Calculated properties

When an ordered monolayer of the phosphonic acid C18H39O3P (R-PO(OH)2 → RPO3* + H2, R = octadecyl) on pristine Ni(111) (packing density 3.85 molecules/nm², 1 per supercell) is calculated with rev-vdW-DF2 (remark: not checked against measurements; uncertain by about 0.2 μB), the change in slab spin moment due to the molecular overlayer (ferromagnetic state) is 0.6 μB per molecule.